## YbH4As2 in I41/amd, no. 141
DFT (PBEsol) results
mean electron effective mass: 0.42 electron masses

## C4H4Br2 in P-1, no. 2, on the lattice of C4H4I2
HSE06+D3 results
mean electron effective mass: 1.77 electron masses

## Ba2OTe in P4/nmm, no. 129
DFT (r2SCAN) results
mean electron effective mass: 0.39 electron masses

## gamma-MgH2, +1.6% uniaxial strain along [010], other dimensions held
vdW-DF-cx results
mean electron effective mass: 0.51 electron masses

## NaP3O4Br2 in Amm2, no. 38
DFT (LDA) results
remark: doubtful: it relaxed to a cell whose proportions differ from the given one's by over 8%
mean electron effective mass: 0.36 electron masses

## Ag2SiS3 in P21/c, no. 14, +1% uniaxial strain along [010]
DFT (PBEsol) results
mean electron effective mass: 0.23 electron masses

## LiK2Rb3Sb2 in R-3m, no. 166
DFT (r2SCAN) results
mean electron effective mass: 0.18 electron masses

## C6H14P4O4Te2 in P-1, no. 2, +2.4% biaxial strain in the (001) plane
HSE06+D3(BJ) results
mean electron effective mass: 0.86 electron masses

## Hg3Mg2SeSTe3 in C2221, no. 20
r²SCAN+D4 results
mean electron effective mass: 0.09 electron masses

## AgBaAsO4 in P-42c, no. 112
DFT (PBEsol) results
mean electron effective mass: 0.47 electron masses

## CdI2-type SiS2, +6.75% shear strain between [0001] and [11-20]
vdW-DF2 results
remark: doubtful
mean electron effective mass: 0.42 electron masses

## NbS2H in R3m, no. 160
DFT (LDA) results
mean electron effective mass: 0.63 electron masses

## Xe in Im-3m, +2.4% shear strain between [001] and [110]
DFT (LDA) results
mean electron effective mass: 0.33 electron masses

## Ba3SSe2 in P-3m1, no. 164
GLLB-SC results
mean electron effective mass: 0.44 electron masses

## Tl2MgSiTeSe3 in Cm, no. 8
AK13 results
mean electron effective mass: 0.46 electron masses

## Zn2HgMg2S5 in I-4m2, no. 119, on the lattice of Mg2HgZn2Se5
DFT (r2SCAN) results
mean electron effective mass: 0.21 electron masses